{"compound": "CuInSTe", "space_group": "No. 9", "system": "Br replacing Te, substitution level 1/8", "method": "HSE06", "calculated widest gap near the Fermi level [eV]": 0.757, "calculated gap between filled and empty levels [eV]": 0.000}